Mo substituting for Ti in Ti6Co7Al16 (Fm-3m) (1 in 6) was studied in hybrid DFT (HSE06), where its density of states within about 0.4 eV of the Fermi energy equals 0.370 states/eV per atom.
Within rSCAN, MgSr3P (Pm-3m) is found to have a density of states within about 0.4 eV of the Fermi energy of 0.830 states/eV per atom.